First-principles data

compound & case & functional & remark & effective correlation energy U_eff [eV] \\
\hline
self-trapped holes (a peroxide at charge +2) in amorphous InGaZnO4 of low density (5.24 g/cm³) & mean over sites at the top of the valence band & HSE06 (relaxed in HSE06) & a learned potential made the glass; not checked against measurements, and a related check on crystals missed & -0.74 \\